Computed values

Crystal  Space group  Method  Formation energy [eV/atom]
monoclinic HfScLaO₅  P2₁, No. 4  r2SCAN meta-GGA  -3.79